[SevenNet-l3i5 (machine-learned potential)] Ca3AuSn2 (P4/mmm): C44 = 14.57 GPa, VRH Poisson's ratio = 0.359, longitudinal wave speed c_L in a polycrystal = 3.257 km s⁻¹, transverse acoustic velocity v_T in polycrystalline form = 1.528 km s⁻¹, elastic Debye temperature θ_D = 170.8 K
[DFT-LDA] GeBi2SeTe3 (R3m): C44 = 37.60 GPa, VRH Poisson's ratio = 0.238
[PET-OMat-S (machine-learned potential)] TlFeB2O6 (R-3) (remark: not the ground state): C44 = 48.93 GPa, VRH Poisson's ratio = 0.305, longitudinal wave speed c_L in a polycrystal = 6.059 km s⁻¹, transverse acoustic velocity v_T in polycrystalline form = 3.207 km s⁻¹, elastic Debye temperature θ_D = 486.1 K
[PET-OMat-S (machine-learned potential)] MgAu2Ga (P4/mmm): C44 = 19.39 GPa, VRH Poisson's ratio = 0.418, longitudinal wave speed c_L in a polycrystal = 3.011 km s⁻¹, transverse acoustic velocity v_T in polycrystalline form = 1.132 km s⁻¹, elastic Debye temperature θ_D = 146.9 K
[PET-MAD-S 1.6 (machine-learned potential)] VB3 (R-3m): C44 = 193.5 GPa, VRH Poisson's ratio = 0.155, longitudinal wave speed c_L in a polycrystal = 10.89 km s⁻¹, transverse acoustic velocity v_T in polycrystalline form = 6.961 km s⁻¹, elastic Debye temperature θ_D = 1118 K
[DFT (PBEsol)] HfZrSi2As2 (P4mm): C44 = 76.67 GPa, direction-averaged Drude plasma frequency = 4.981 eV, intraband plasma energy for polarisation parallel to the basal plane = 5.833 eV, unscreened plasma frequency along c = 2.525 eV, ⟨ρλ⟩ (orientational average) = 15.15 10⁻¹⁶ Ω m², (ρλ)_ab = 11.22 10⁻¹⁶ Ω m²
[SevenNet-0 (machine-learned potential)] Pb6SnSe7 (I4/mmm): C44 = 9.45 GPa, VRH Poisson's ratio = 0.306, longitudinal wave speed c_L in a polycrystal = 2.927 km s⁻¹, transverse acoustic velocity v_T in polycrystalline form = 1.548 km s⁻¹, elastic Debye temperature θ_D = 166.2 K
[DFT (PBEsol)] In4PSb3 (P-4m2): C44 = 28.08 GPa, VRH Poisson's ratio = 0.302, Vickers hardness (empirical model) = 3.261 GPa, longitudinal wave speed c_L in a polycrystal = 3.709 km s⁻¹, transverse acoustic velocity v_T in polycrystalline form = 1.977 km s⁻¹, elastic Debye temperature θ_D = 206.8 K
[MACE-MPA-0 (machine-learned potential)] MgZr2C (P63/mmc): C44 = 22.16 GPa, VRH Poisson's ratio = 0.338, longitudinal wave speed c_L in a polycrystal = 4.807 km s⁻¹, transverse acoustic velocity v_T in polycrystalline form = 2.379 km s⁻¹, elastic Debye temperature θ_D = 298.4 K
[HSE12] Ca3GeO5 (P-43m): C44 = 45.97 GPa, VRH Poisson's ratio = 0.360, longitudinal wave speed c_L in a polycrystal = 6.486 km s⁻¹, transverse acoustic velocity v_T in polycrystalline form = 3.036 km s⁻¹, elastic Debye temperature θ_D = 419.2 K
[PET-OMAD-S (machine-learned potential)] Ta3TiCN3 (P4mm): C44 = 98.14 GPa, VRH Poisson's ratio = 0.299, longitudinal wave speed c_L in a polycrystal = 6.045 km s⁻¹, transverse acoustic velocity v_T in polycrystalline form = 3.235 km s⁻¹, elastic Debye temperature θ_D = 493.6 K
[MACE-MPA-0 (machine-learned potential)] Y3Si2N3O4 (I-4m2): C44 = 145.1 GPa, VRH Poisson's ratio = 0.242, longitudinal wave speed c_L in a polycrystal = 8.277 km s⁻¹, transverse acoustic velocity v_T in polycrystalline form = 4.826 km s⁻¹, elastic Debye temperature θ_D = 722.6 K
[DFT (PBEsol)] HgZn4STe4 (R3m): C44 = 19.05 GPa, VRH Poisson's ratio = 0.319, longitudinal wave speed c_L in a polycrystal = 3.582 km s⁻¹, transverse acoustic velocity v_T in polycrystalline form = 1.848 km s⁻¹, elastic Debye temperature θ_D = 204.5 K
[PET-MAD-S 1.6 (machine-learned potential)] Ta3RuN4 (P-3m1): C44 = 219.9 GPa, VRH Poisson's ratio = 0.250, longitudinal wave speed c_L in a polycrystal = 6.231 km s⁻¹, transverse acoustic velocity v_T in polycrystalline form = 3.596 km s⁻¹, elastic Debye temperature θ_D = 543.0 K
[PET-OMat-S (machine-learned potential)] GaAl4P4Bi (R3m): C44 = 32.09 GPa, VRH Poisson's ratio = 0.276, longitudinal wave speed c_L in a polycrystal = 5.545 km s⁻¹, transverse acoustic velocity v_T in polycrystalline form = 3.085 km s⁻¹, elastic Debye temperature θ_D = 360.4 K
[MACE-MPA-0+D3(BJ) (machine-learned potential)] YTlSe3 (R3m): C44 = 10.46 GPa, VRH Poisson's ratio = 0.336
[PET-MAD-S 1.6 (machine-learned potential)] YHfAs (P4/nmm): C44 = 61.51 GPa, VRH Poisson's ratio = 0.242, longitudinal wave speed c_L in a polycrystal = 4.213 km s⁻¹, transverse acoustic velocity v_T in polycrystalline form = 2.458 km s⁻¹, elastic Debye temperature θ_D = 289.6 K
[PET-MAD-S 1.6 (machine-learned potential)] HfTiCu (I4mm): C44 = 81.89 GPa, VRH Poisson's ratio = 0.299, longitudinal wave speed c_L in a polycrystal = 4.361 km s⁻¹, transverse acoustic velocity v_T in polycrystalline form = 2.334 km s⁻¹, elastic Debye temperature θ_D = 302.7 K
[DFT (PBEsol)] ZnPbP2 (I-42d): C44 = 44.74 GPa, VRH Poisson's ratio = 0.277, longitudinal wave speed c_L in a polycrystal = 4.299 km s⁻¹, transverse acoustic velocity v_T in polycrystalline form = 2.388 km s⁻¹, elastic Debye temperature θ_D = 276.4 K
[DFT (PBEsol)] OsGaIn (I4mm): C44 = 117.6 GPa, VRH Poisson's ratio = 0.267, longitudinal wave speed c_L in a polycrystal = 4.606 km s⁻¹, transverse acoustic velocity v_T in polycrystalline form = 2.596 km s⁻¹, elastic Debye temperature θ_D = 340.2 K
[MACE-MPA-0 (machine-learned potential)] Hf2ZrTaN4 (P3m1): C44 = 133.3 GPa, VRH Poisson's ratio = 0.271, longitudinal wave speed c_L in a polycrystal = 6.267 km s⁻¹, transverse acoustic velocity v_T in polycrystalline form = 3.511 km s⁻¹, elastic Debye temperature θ_D = 515.4 K
[DFT-LDA] Ba2AgCu (R3m): C44 = 0.25 GPa
[MACE-MPA-0+D3(BJ) (machine-learned potential)] ordered Sc0.5In0.5N (P4/nmm): C44 = 117.3 GPa, VRH Poisson's ratio = 0.244, longitudinal wave speed c_L in a polycrystal = 7.109 km s⁻¹, transverse acoustic velocity v_T in polycrystalline form = 4.135 km s⁻¹, elastic Debye temperature θ_D = 597.3 K
[DFT (PBEsol)] In2AlAs2Sb (I-4m2): C44 = 33.38 GPa, VRH Poisson's ratio = 0.294, Vickers hardness (empirical model) = 3.942 GPa, longitudinal wave speed c_L in a polycrystal = 4.157 km s⁻¹, transverse acoustic velocity v_T in polycrystalline form = 2.246 km s⁻¹, elastic Debye temperature θ_D = 245.0 K